| Compound | Symmetry | Case | Theory | Remark | Result |
|---|---|---|---|---|---|
| As dangling bond, one As, one Ga and one In backbond, near the Al₂O₃/In₀.₅Ga₀.₅As(001) interface with As-terminated In₀.₅Ga₀.₅As | - | 1.3 Å into the In0.5Ga0.5As from interface 1, the upper As-terminated (001) face of In0.5Ga0.5As against Al2O3, total charge 0, reaction: among the atoms of As• + HCl, a step that breaks Al-O and Cl-H and forms As-H, Al-Cl, O-Al, O-Al, Al-O and Al-Cl | HISS | one path at one site in one model; may include a change elsewhere in the stack; not checked against measurements | ΔE_rxn -2.15 eV |
| amorphous GaZnO_x (Ga/Zn = 1/1) | - | O atom (of a hydroxyl; neighbours Zn at 2.05 Å (which has 4 O), Ga at 2.08 Å (5 O), Zn at 2.15 Å (4 O); H at 0.978 Å; 0.98 Å from the defect) at interstitial H (charge +1; as a hydroxyl; nearest metals Zn at 2.4 Å, Ga at 2.4 Å, Zn at 2.4 Å, Ga at 2.6 Å and Zn at 3.0 Å) | r2SCAN ΔSCF | a learned potential made the glass; without the cell's charged background, about 0.2 eV higher per unit of positive charge | O 1s core-level binding energy shift relative to the O average in the defect-free film 1.57 eV |
| initially bare GaAs(110), after adsorbing 3.0 H per nm² | - | reaction 1/2 H2(g) → H(surface), 1.35 nm² cell | rev-vdW-DF2//r2SCAN+rVV10 | r2SCAN+rVV10 missed its lab check on metals | average reaction energy from zero to this coverage -0.03 eV; interval-averaged reaction energy (coverage from 1.5/nm² to the current coverage) -0.06 eV |
| Zn substituting for Al at the 180° domain wall on (101̄0) in wurtzite AlN | - | zigzag IDB* wall, defect charge q = -1, A_wall = 185 Å² per defect | LDA on r2SCAN+rVV10 geometries | not checked against measurements; uncorrected for its images' field, which can attract the wall | defect–domain-wall binding energy (positive = attractive) 0.050 eV; absolute difference in defect energy between the two domains 0.000 eV |
| Rh2Si | Pnma | Co2Si-type structure, axes b < a < c, in shear on (010) along [100], other stresses relaxed | DFT (r2SCAN) | - | Cauchy shear stress τ under 15.8% shear deformation 13.2 GPa; Cauchy shear stress τ under 17.5% shear deformation 12.6 GPa |
| amorphous Ga-Zn oxide (Ga:Zn = 5:1) | - | O atom (bonded to 2 Ga and 1 Zn; 2.65 Å from the defect) at interstitial H (charge +1; as a hydroxyl; nearest metals Ga at 2.5 Å, Ga at 2.5 Å, Ga at 2.8 Å, Zn at 3.1 Å and Zn at 3.3 Å) | LAK on r2SCAN geometries | such values missed their lab check; a learned potential made the glass | oxygen-17 quadrupolar coupling C_Q 3.82 MHz |
| adsorbed magnesocene on an adsorbate-free Mo(110) surface | - | associative (non-dissociative) adsorption at 0.89 nm⁻² | r2SCAN+rVV10 | partly dissociated, with a bond stretched by over 18% | largest change in Mg–C bond distance upon adsorption 2.513 Å; largest C-C bond length change upon adsorption 0.088 Å; largest change in C–H bond distance upon adsorption 0.079 Å |
| amorphous In-Ga-Zn-O (In:Ga:Zn = 3:1:1) | - | O atom (bonded to 3 In and 1 Zn; to 3 In without the defect; 3.33 Å from the defect) at an O vacancy (charge 0; the missing O was bonded to 3 In and 1 Zn; nearest metals In at 1.8 Å, In at 2.1 Å, Zn at 2.4 Å, In at 2.4 Å and Ga at 2.9 Å) | HSE06 on r2SCAN geometries | such values missed their lab check; a learned potential made the glass | oxygen-17 quadrupolar coupling C_Q 2.88 MHz |
| amorphous In-Ga-Zn-O (In:Ga:Zn = 1:4:1) | - | Ga atom (bonded to 4 O and 1 H; to 5 O without the defect; 1.79 Å from the defect) at an O vacancy holding two H (charge 0; as two H on metals; the missing O was bonded to 3 Ga and 1 Zn; nearest metals Ga at 1.7 Å, Ga at 2.0 Å, Ga at 2.4 Å, Zn at 2.7 Å and Ga at 3.5 Å) | LAK on r2SCAN geometries | such values missed their lab check; a learned potential made the glass | NQCC C_Q for Ga-71 12.8 MHz |
| cubic SrTiO3 (Pm-3m) with Zr on 12.5% of the Ti sites (2.1×10²¹ cm⁻³) | - | periodic array of neutral dopants, at the undoped r2SCAN lattice, no spin-orbit coupling | DFT (r2SCAN) | not checked against measurements; forms that distort the whole host were lower | conduction band edge shift ΔEc on doping (lowest split level) 0.052 eV; lowest-sublevel spectral weight of the split conduction band minimum (CBM) 74 %; E(2nd-lowest split CBM level, doped) − E_CBM(undoped) 0.423 eV; spectral weight of the second-lowest sublevel of the split CBM 24 % |
| anatase polymorph of TiO₂ doped substitutionally with 1 Zn (for Ti) and interstitially with 2 H per 16 formula units | - | most stable of the configurations tested, unstressed | DFT (PBEsol) | the same calculation in r2SCAN+rVV10 missed its lab check; the rutile cell can't hold a distortion that may lower it; these methods wrongly put other TiO2 phases below rutile | E − E_rutile -29.5 meV per formula unit |
| ruthenium | P6₃/mmc, No. 194 | substitutional Al-Ti pair (both on Ru sites), 96 atoms in the defect-free supercell | PBEsol on rescaled r2SCAN geometries | not checked against measurements; only an order of magnitude, with no vibrational entropy | base-10 logarithm of the mass-action constant for pair formation at 100 °C (dilute solution, concentrations per host atom) 1.7; base-10 logarithm of the mass-action constant for pair formation at 400 °C (dilute solution, concentrations per host atom) 1.4 |